{"compound": "orthorhombic (Pca2_1) HfO2(001) ferroelectric capacitor with W(110) electrodes at zero bias", "system": "8 cation planes thick, bcc W strained to fit the film, abrupt single-domain model, polarization counted from cubic fluorite, with 1 O removed for each outermost cation at its top interface, polarized away from the top interface, at the interface that the polarization points toward", "method": "r²SCAN+rVV10", "remark": "not checked against measurements", "areal density of contacts from the film's O to the electrode's W [per nm²]": 8.9, "shortest length of contacts from the film's O to the electrode's W [Å]": 2.03, "mean length of contacts from the film's O to the electrode's W [Å]": 2.11, "areal density of contacts from the film's Hf to the electrode's W [per nm²]": 30.6, "shortest length of contacts from the film's Hf to the electrode's W [Å]": 2.82, "mean length of contacts from the film's Hf to the electrode's W [Å]": 3.27}